{"compound": "trigonal Ba2MnZnO2SeS", "space_group": "No. 156", "system": "AFM stacking of FM (0001) layers", "method": "PBEsol", "theoretical band gap [eV]": 0.32}
{"compound": "orthorhombic Sc5Sb4Se", "space_group": "No. 71", "method": "MACE-MPA-0 (machine-learned potential)", "lowest optical phonon at the zone centre (negative if imaginary) [cm⁻¹]": 59.80}
{"compound": "tetragonal Os4IrCoSi2", "space_group": "No. 115", "method": "LDA", "bulk modulus [GPa]": 351}
{"compound": "orthorhombic HfTiV2N4", "space_group": "No. 25", "system": "uniaxial strain ∥ [001]: -0.8%", "method": "r2SCAN", "volume [Å³/atom]": 9.7}
{"compound": "orthorhombic RbNa5As2", "space_group": "No. 71", "method": "HSE06", "volume [Å³/atom]": 32.0}
{"compound": "monoclinic SnGe3Se3Te", "space_group": "No. 6", "system": "(001) biaxial strain, ε = -1.2%", "method": "LDA", "theoretical smallest direct gap [eV]": 0.538}
{"compound": "monoclinic C3H9ISn", "space_group": "No. 11", "system": "under 4.5 GPa", "method": "HSE06+D3(BJ)", "remark": "doubtful: the cell isn't fully relaxed", "volume [Å³/atom]": 10.0}
{"compound": "Rh5GaAs", "space_group": "P4/mmm", "system": "on the lattice of Pt5GaAs", "method": "HSE06", "density of states within about 0.2 eV of the Fermi level [states/eV per atom]": 0.576}